{"compound": "free-standing (001) slab of polar orthorhombic (Pca21) HfO2 with 6 cation layers", "system": "polar axis [001], no adsorbates, faces labeled by the initial (as-cut) polarization direction", "method": "r2SCAN+rVV10", "remark": "not checked against measurements; the film left that phase as it relaxed, and what it became depends on the search", "effective CN in cation plane 1, counted from the surface toward which the polarization points": 4.9, "effective CN in cation plane 2, counted from the surface toward which the polarization points": 6.4, "effective CN in cation plane 3, counted from the surface toward which the polarization points": 6.6, "effective CN in cation plane 4, counted from the surface toward which the polarization points": 6.6, "effective CN in cation plane 5, counted from the surface toward which the polarization points": 6.4, "effective CN in cation plane 6, counted from the surface toward which the polarization points": 4.9}
{"compound": "anatase TiO2 supercell of 8 formula units containing 2 W substituted for Ti and 1 Ti vacancy", "system": "lowest-energy config. found, stress σ = 0", "method": "DFT (PBEsol)", "remark": "the same calculation in r2SCAN+rVV10 missed its lab check; these methods wrongly put other TiO2 phases below rutile", "E_rel (rutile reference) [meV per formula unit]": 4.1}
{"compound": "otherwise Cl-terminated Si(001)-(2×1)", "system": "reaction Ge2H6(g) → GeH3* + GeH3* (dissociative adsorption) at the two atoms of one dimer (bare Si and bare Si), A = 2.36 nm² per surface cell", "method": "transition-state theory on rev-vdW-DF2//r2SCAN+rVV10", "remark": "r2SCAN+rVV10 missed its lab check on barriers; a lower path may exist", "log₁₀ of the rate of crossing the barrier from the gas, per free site, in s⁻¹, at p = 1 Torr and T = 400 °C": 0.5, "log₁₀ of the rate of crossing the barrier from the gas, per free site, in s⁻¹, at p = 1 Torr and T = 600 °C": 0.9, "log₁₀ of the rate of crossing the barrier from the gas, per free site, in s⁻¹, at p = 1 Torr and T = 800 °C": 1.1, "log₁₀ of the rate of crossing the barrier from the gas, per free site, in s⁻¹, at p = 1 Torr and T = 1000 °C": 1.3, "log10 k (s⁻¹) for barrier crossing from the adsorbed state, 400 °C": 6.3, "log10 k (s⁻¹) for barrier crossing from the adsorbed state, 600 °C": 7.8}
{"compound": "amorphous InGaZnO4 of low density (5.24 g/cm³)", "system": "Zn atom (bonded to 4 O at 1.88 to 2.07 Å), defect-free, quenched sample 4", "method": "r2SCAN meta-GGA", "remark": "such values missed their lab check; a learned potential made the glass", "nuclear quadrupole coupling constant C_Q of ⁶⁷Zn [MHz]": -28.9, "quadrupole asymmetry parameter η": 0.55}
{"compound": "gas-phase dissociative electron attachment e⁻ + Zr(NEt2)2 → Zr(NEt2) + NEt2⁻", "method": "PBE0-D3(BJ)//ωB97X-D3(BJ)", "remark": "not checked against measurements; a ground state's spin is unsure", "E_th (thermochemical, 0 K) [eV]": 3.30}
{"compound": "the Σ13 (510)[001] symmetric tilt grain boundary in fcc Ir", "method": "DFT (PBEsol)", "remark": "the same calculation in r2SCAN missed its lab check", "grain boundary energy [J/m²]": 2.060}
{"compound": "surface reaction RhF6(ads) + H(ads) → RhF5(ads) + HF(ads) on Rh(111)", "method": "optB88-vdW//rev-vdW-DF2", "remark": "this method puts whole depositions too far uphill", "Δ_rE for separately adsorbed species [eV]": -0.96}
{"compound": "formation of SiF3(OH) and H2 from SiHF3 and H2O in aqueous solution", "system": "purely implicit solvation in pure water, undissociated molecules at 1 M", "method": "ωB97M-V/SMD//B3LYP-D4", "remark": "checked against only a few measurements", "ΔG of reaction (25 °C) [kJ/mol]": -84.9, "E_el(products) − E_el(reactants) [kJ/mol]": -71.4}
{"compound": "the gas-phase reaction Ru(hfac)2(CO)2 + H2 → RuH(hfac)(CO)2 + Hhfac", "system": "hfac: hexafluoroacetylacetonato", "method": "transition-state theory on PBE0-D3(BJ)//ωB97M-V", "remark": "not checked against measurements; oxidative addition wasn't searched", "log10 of the pseudo-first-order rate constant in s⁻¹ at 100 Pa of co-reactant and 200 °C": -3.4, "log10 of the pseudo-first-order rate constant in s⁻¹ at 100 Pa of co-reactant and 300 °C": -2.2, "log10 of the pseudo-first-order rate constant in s⁻¹ at 100 Pa of co-reactant and 400 °C": -1.3}
{"compound": "reaction Ni(iPr-amd)2* → Ni(CH3CH(CH3)NC(CH2)NCH(CH3)CH3)(iPr-amd)* + H* on Ni/Si-terminated NiSi(111)", "system": "iPr-amd: N,N'-diisopropylacetamidinate", "method": "RPBE//rev-vdW-DF2", "remark": "this method puts whole depositions too far uphill", "Δ_rE for separately adsorbed species [eV]": -0.93}
{"compound": "clean Ru(0001)", "system": "reaction MoCl5 → MoCl4* + Cl* at a full inhibitor layer of ethanol (bound by EtOH → C2H5O* + ½ H2; 5.7 per nm²), less one molecule per cell,, A = 1.57 nm², P = 10 Pa", "method": "transition-state theory on rev-vdW-DF2//r2SCAN+rVV10", "remark": "not checked against measurements; an unconfirmed saddle; the inhibitors move aside, over an unknown barrier; the product can fall back, so it assumes a further step that takes 1 s; with estimated vibrations", "log10(r_net / s⁻¹) per site at 250 °C, competing reactions neglected": -5.0, "log10(r_net / s⁻¹) per site at 400 °C, competing reactions neglected": -3.8, "log10(r_net / s⁻¹) per site at 550 °C, competing reactions neglected": -3.0}
{"compound": "polar orthorhombic (Pca21) Hf0.5Zr0.5O2 with Mg on 6.25% of the cation sites and compensating vacancies on 3.12% of the O sites", "system": "(111) film, +2% biaxial strain, Hf15Zr15Mg2O62 SQS cell, single domain, axis 1 = long axis, axis 3 ∥ P (fluorite reference)", "method": "DFT-LDA", "remark": "not checked against measurements", "C44 [GPa]": 70, "C55 [GPa]": 65, "C66 [GPa]": 92}
{"compound": "aqueous-phase [SbCl6]−", "system": "octahedral, spin multiplicity 1", "method": "ωB97M-V/SMD//B3LYP-D4 with no outer waters", "partial charge on Sb from IAO population analysis [e]": 1.58, "mean IAO partial charge on the Cl ligands [e]": -0.43}
{"compound": "the reaction CNH2* → NH2* + C* on Al-terminated RuAl(100)", "method": "optB88-vdW//rev-vdW-DF2", "remark": "the same calculation in rev-vdW-DF2 missed its lab check", "forward activation barrier from the adsorbed reactant [eV]": 0.60}
{"compound": "AlN(0001) with 75% NH2 and 25% NH3 on the top-layer Al sites", "system": "surface Al atom (bonded to 4 N; 1.8 Å below the surface's top heavy atom; one of 12 alike)", "method": "r2SCAN on r2SCAN+rVV10 geometries", "remark": "the slab has an unscreened polarization field", "Q_Bader of Al (ground state) [e]": 2.41, "net Bader charge of the core-ionized aluminum atom, core-hole charge included [e]": 2.71, "peak-to-peak variation of the initial-state aluminum 2p3/2 shift among like atoms [eV]": 0.37}
{"compound": "amorphous In-Ga-Zn oxide (In:Ga:Zn = 1:3:2)", "system": "O atom (neighbours Ga at 1.80 Å (which has 4 O), Zn at 1.94 Å (5 O), Zn at 1.95 Å (4 O); 2.33 Å from the defect) at interstitial H (charge 0; as H on metal; nearest metals Zn at 1.9 Å, Zn at 2.5 Å, Ga at 2.5 Å, Zn at 2.7 Å and Ga at 3.0 Å)", "method": "LAK on r2SCAN geometries", "remark": "a learned potential made the glass; the structure isn't a minimum in HSE06; this form is never the stable one in HSE06", "atomic s spin population ρ_s in the PAW sphere [electrons]": 0.004, "α minus β p-electron population in the atom's PAW sphere [electrons]": 0.109}
{"compound": "gas-phase dissociation CuCl(C2Me2) → Cu(C2Me2) + Cl", "system": "C2Me2: 2-butyne", "method": "B2GP-PLYP-D3(BJ)//ωB97X-D3(BJ)", "remark": "not checked against measurements", "bond strength (BDE, 0 K) [eV]": 5.09}
{"compound": "interstitial H at the Σ3 (112)[1-10] symmetric tilt grain boundary in NiAl with the CsCl structure", "system": "areal solute density 1/0.80 nm⁻²", "method": "r2SCAN meta-GGA", "remark": "not checked against measurements", "solute-induced change in the work of separation per solute atom in the Rice-Wang model, solute staying where cleavage leaves it (negative = embrittling) [eV]": -0.80, "W_sep(segregated) − W_sep(clean), as-cleaved solute position [J/m²]": -0.16, "E_seg^FS of an interstitial solute from bulk NiAl, solute kept at its as-cleaved position (negative = bound) [eV]": -1.15}
{"compound": "Ta2O5 in the amorphous state", "system": "one H2 molecule, single-cell bottleneck in a ring containing 5 tantalum and 5 oxygen atoms, center-to-nearest-atom distance 1.83 Å in the pristine glass, closest approach 2.14 Å between H and O, evaluated at the transition state", "method": "r2SCAN+rVV10", "remark": "a learned potential made the glass", "q_Bader(molecule) [e]": -0.01, "molecular bond length [Å]": 0.748, "max. glass-atom displacement [Å]": 0.59, "glass deformation energy E_def [eV]": 0.17}
{"compound": "ordered Hf0.5Zr0.5O2", "space_group": "Pc, #7", "system": "point defect Pt_Hf, total magnetic moment 1 μB for q = -3 and 0 μB for q = -4", "method": "DD-r2SCAN", "remark": "it has rearranged away from the named sites; one charge is never the lowest (negative U); the host also self-traps holes; such values missed their lab check", "vertical photoluminescence energy for hole capture at charge -4 [eV]": 2.57, "vertical photoionisation energy for hole release from charge state -3 [eV]": 5.73}
{"compound": "Al/Cu-terminated Pmmn Cu3Al(010) with a flat, clean surface", "system": "primitive surface cell, with the a axis shorter than b", "method": "r2SCAN + Boltzmann transport", "remark": "this method missed its lab check on pure metals", "drift-momentum loss fraction 1 − p on electron scattering (specular = 0)": 0.154, "⟨Δρ·d⟩ per surface, average over current directions, thick film [μΩ cm nm]": 2.16, "surface-scattering contribution to the resistivity–thickness product per surface, thick-film limit, current along [100] [μΩ cm nm]": 1.33, "surface-scattering contribution to the resistivity–thickness product per surface, thick-film limit, current along [001] [μΩ cm nm]": 3.00, "unrelaxed 1 − p, with p the Fuchs specularity parameter (0 for specular reflection)": 0.155, "excess resistivity × film thickness per surface, thick-film limit, assuming completely diffuse surface scattering [μΩ cm nm]": 14.02}
{"compound": "clean Cu(111)", "system": "tetrakis(dimethylamido)hafnium adsorbed on a full inhibitor layer of ethanol (bound by EtOH → C2H5O* + ½ H2; 4.7 per nm²), A = 1.48 nm² per cell", "method": "rev-vdW-DF2//r2SCAN+rVV10", "remark": "not checked against measurements", "E_ads of the molecule (negative = bound) [eV]": -0.53}
{"compound": "reaction Ti(CH3CH(CH3)O)* → Ti(CH3C(CH3)O)* + H* on N/Ti-terminated TiN(100)", "method": "harmonic transition-state theory on RPBE//rev-vdW-DF2", "remark": "the barrier may be too low, as DFT didn't follow the whole path", "lg(k_fwd/s⁻¹) at 200 °C": 5.6, "lg(k_fwd/s⁻¹) at 300 °C": 6.9, "lg(k_fwd/s⁻¹) at 400 °C": 7.8, "log10 k_b (s⁻¹ per site, unit coverages) at 300 °C": 13.0}
{"compound": "cubic diamond (carbon)", "system": "(Va_C–O_C) defect complex, charge -2, spin 1, about Cs symmetry, nucleus: O with 2 C at 1.40 Å, part of the defect, 2.39 Å from the atom with the most spin", "method": "DD-PBE0 on HSE06 geometries", "Fermi contact hyperfine coupling a_iso of ¹⁷O [MHz]": -1.46, "anisotropic part b of the ¹⁷O hyperfine interaction (A∥ = a_iso + 2b) [MHz]": -0.83, "nuclear quadrupole coupling constant of ¹⁷O [MHz]": -13.1, "site spin magnetisation (Voronoi-cell integration) [electrons]": 0.022}
{"compound": "gas-phase dissociative ionization e⁻ + VMe3 → VMe2⁺ (rearranged) + CH3 + 2 e⁻", "method": "r2SCAN-D4//ωB97X-D3(BJ)", "remark": "not checked against measurements", "E_th (thermochemical, 0 K) [eV]": 8.93}
{"compound": "reaction C2H6* → 2 CH3* on Si-terminated hexagonal MoSi2(10-11)", "method": "optB88-vdW//rev-vdW-DF2", "remark": "not checked against measurements", "Δ_rE for separately adsorbed species [eV]": -0.44}
{"compound": "polar orthorhombic (Pca21) ZrO2 with Mg on 3.12% of the cation sites and compensating vacancies on 1.56% of the O sites", "system": "(001) film at -3% biaxial strain, one quasi-random Zr31MgO63 cell, single domain, axis 1 the long one and 3 along the polarization as counted from fluorite", "method": "r2SCAN+rVV10", "elastic stiffness coefficient C33, clamped-ion contribution [GPa]": 440}
{"compound": "gas-phase dissociation Co(acac)3 → Co(acac)2 + acac", "system": "acac: acetylacetonato", "method": "r2SCAN-D4//ωB97X-D3(BJ)", "remark": "not checked against measurements", "bond strength (BDE, 0 K) [eV]": 2.58}
{"compound": "atomic hydrogen adsorbed on molybdenum (110) with CH2CHCH2 preadsorbed at 2.7 per nm²", "system": "in-plane cell area 1.12 nm²", "method": "optB88-vdW//rev-vdW-DF2", "remark": "the same calculation in rev-vdW-DF2 missed its lab check on clean surfaces", "ΔE_form, H2(g) reference [eV]": -0.67, "change in adsorbate binding energy from the clean surface (positive = weakened, negative = strengthened) [eV]": 0.00}
{"compound": "cyclic C(CH2CH3)(SiCl)CHCHCHCH adsorbed on Si-terminated NiSi2(111)", "method": "r2SCAN+rVV10//rev-vdW-DF2", "remark": "the same calculation in rev-vdW-DF2 missed its lab check", "formation energy w.r.t. CH4(g) + SiH4(g) + HCl(g) + H2(g) [eV]": 5.88}
{"compound": "vacant O site in amorphous In–Ga–Zn oxide (In:Ga:Zn = 2:3:1)", "system": "N = 174 atoms, sample 7, E_F − E_CBM = 0, with respect to ½O2", "method": "HISS", "remark": "a learned potential made the glass; not checked against measurements; a lower path may be missing", "formation plus migration energy for long-range diffusion, from the lowest-energy site, charge state +2 [eV]": 4.56}
{"compound": "tetragonal (P42/nmc) HfO2 with Ca on 6.25% of the cation sites and compensating vacancies on 3.12% of the O sites", "system": "clamped to the polar phase's (111) plane at +2% biaxial strain, in its own lowest orientation, one quasi-random Hf30Ca2O62 cell", "method": "r2SCAN+rVV10", "remark": "this method missed its lab check; the tetragonal cell is distorted, and is tetragonal only on average; functionals disagree widely", "tr(ε^S)/3 (static, relative)": 39.8, "static κ normal to the film at fixed strain, fourfold axis about 55° off the film normal": 22.7, "minimum principal value of the static relative permittivity tensor at fixed strain": 21.0, "middle eigenvalue of the static dielectric tensor at fixed strain": 24.5, "highest principal component of the static clamped-strain permittivity": 73.8}